DFT results

* tetragonal Ge8RuSi7 (P-4m2), two solute atoms far from each other: r2SCAN minimum distance between the two ruthenium atoms 5.538 Å
* LaScNi2Sn2 (P-3m1), As substituting for Sn, 12.5% As: HSE06 density of states within about 0.4 eV of the Fermi energy 0.347 states/eV per atom
* MoIr4Cu3Al4 (C2), (100) surface, 4.1 Å film: vdW-DF3-opt1 work function Φ 4.9 eV
* tetragonal AgSn(100) slab (I4/m), 5.3 Å thick film: HSE06 calculated energy gap 0.0 eV
* tetragonal AlCu2(001) slab (I41/amd), 11.1 Å thick film: HISS work function Φ 4.4 eV
* monoclinic CdGe2Hg3Te8 (C2): r2SCAN+rVV10 (remark: doubtful: it includes the strain energy of another functional's geometry) enthalpy of formation -0.1 eV per atom
* triclinic C3Ta2Y2 (P-1): r2SCAN length of lattice vector a 3.388 Å, b-axis lattice constant 5.784 Å, lattice constant c 6.102 Å
* monoclinic H6K3Sc (C2/m): r2SCAN+rVV10 volume 18 Å3/atom
* monoclinic N2ScY (P2/m): HSE06 calculated max. energy gap near EF 0.979 eV, calculated HOMO-LUMO gap 0.979 eV
* monoclinic Al4As2InSb3 (Cm): r2SCAN strong-absorption onset (α = 10 μm⁻¹) 2.328 eV, optical reflectance for 589 nm light 34.58 %, 589 nm refractive index 3.835, absorption index k at 589 nm 0.271, 193 nm refractive index 0.993, absorption index k at 193 nm 2.384
* tetragonal Ni4S (P-421c): MS1 density of states within about 0.2 eV of the Fermi energy 0.810 states/eV per atom
* hexagonal AsCrHf (P-62m): r2SCAN+rVV10 volume 15 Å3/atom
* YScCu2Ga2 (P-3m1): PBEsol B0 98 GPa
* monoclinic Co3FePt(010) slab (P21/m), 3.6 Å thick film: PBEsol+SOC density of states within about 0.2 eV of the Fermi energy 1.444 states/eV per atom, maximum local spin moment 2.989 μ_B, maximum absolute m_orb over all atomic sites 0.120 μ_B
* rhombohedral ordered Rb0.8K0.2H(11-20) slab (R-3m), 6.2 Å thick film: HISS EA 0.8 eV
* Ge3Si (Pmm2), (010) surface, 6.5 Å film, hydrogen-capped: HSE12s calculated Eg^dir 1.570 eV
* monoclinic Ca2Pd3Sb2(100) slab (C2/m), 14.9 Å thick film: optB88-vdW density of states within about 0.2 eV of the Fermi energy 0.476 states/eV per atom
* Ruddlesden-Popper O4Sr2Ti(100) slab, 5.8 Å thick film: r2SCAN+SOC EA 1.7 eV
* tetragonal MnNi2 (I41/amd): PBEsol frequency of the lowest Γ-point optical mode (negative values denote imaginary frequencies) 101.3 cm-1
* monoclinic Si4TiV(001) slab (C2/m), 7.1 Å thick film: GAM work function Φ 4.3 eV
* Se10Ta4W, antimony dopant on a tantalum site (site 4 of 4) in a sheet, site fraction 1/8: r2SCAN density of states within about 0.4 eV of the Fermi energy 0.381 states/eV per atom
* trigonal AlIn4N6Sc (P3m1), tin dopant on an indium site (site 3 of 4), site fraction 1/16: HSE06 calculated max. energy gap near EF 1.432 eV, calculated HOMO-LUMO gap 0.000 eV
* rhombohedral Bi2Se3(0001) slab (R-3c), 13.0 Å thick film: HSE06 calculated energy gap 1.4 eV [measured: bulk Bi2Se3 (tetradymite, R-3m): band gap 0.27 eV (298 K)]
* CoPt3Al4 (R3): PET-OMat-S (machine-learned potential) transverse elastic wave velocity in the polycrystal 2.606 km s⁻¹, Debye temperature ΘD from the average sound velocity 358.4 K